[MS2] Mg2TeSe in Pmc21: energy of mixing from MgTe and MgSe in the P63mc structure = 13.11 meV/atom